{"compound": "a-InGaZnO4 (cooling rate 3 K/ps)", "system": "In atom (neighbours O at 2.08, 2.10, 2.14, 2.22, 2.37 and 2.48 Å; nearest metal Zn at 3.13 Å; 4.07 Å from the defect) at an O vacancy (charge +1; the missing O was bonded to 2 In, 1 Ga and 1 Zn; nearest metals Ga at 1.6 Å, Zn at 2.0 Å, In at 2.1 Å, In at 2.5 Å and Zn at 3.3 Å)", "method": "r²SCAN", "remark": "a learned potential made the glass; this form is never the stable one in HSE06", "N_s↑ − N_s↓ in the atom's PAW sphere [electrons]": -0.002, "p contribution to the atom's net spin in its projector augmented-wave (PAW) sphere [electrons]": -0.001, "spin-up minus spin-down d occupation in the atom's PAW sphere [electrons]": 0.000}
{"compound": "a-In–Ga–Zn–O with cation ratio In:Ga:Zn = 5:1:6", "system": "In atom (neighbours O at 2.14, 2.15, 2.16, 2.18, 2.20 and 2.33 Å; nearest metal Zn at 3.13 Å; 5.2 Å from the defect) at an O vacancy (charge +1; the missing O was bonded to 2 In and 2 Zn; nearest metals In at 2.0 Å, Zn at 2.0 Å, In at 2.5 Å, Zn at 2.7 Å and Zn at 3.1 Å)", "method": "LAK on r²SCAN geometries", "remark": "a learned potential made the glass; it may ionize in a larger cell; this form is never the stable one in HSE06", "N_s↑ − N_s↓ in the atom's PAW sphere [electrons]": 0.009, "p contribution to the atom's net spin in its projector augmented-wave (PAW) sphere [electrons]": 0.005, "spin-up minus spin-down d occupation in the atom's PAW sphere [electrons]": 0.001}
{"compound": "amorphous Ga2O3", "system": "O atom (neighbours Ga at 1.83 Å (which has 3 O), Ga at 1.89 Å (3 O), Ga at 2.01 Å (6 O); 2.16 Å from the defect) at an O vacancy holding one H (charge 0; as H on metal; the missing O was bonded to 3 Ga; nearest metals Ga at 1.4 Å, Ga at 1.8 Å, Ga at 2.6 Å, Ga at 3.4 Å and Ga at 3.5 Å)", "method": "LAK on r²SCAN geometries", "remark": "a learned potential made the glass; this form is never the stable one in HSE06", "N_s↑ − N_s↓ in the atom's PAW sphere [electrons]": 0.005, "p contribution to the atom's net spin in its projector augmented-wave (PAW) sphere [electrons]": 0.069}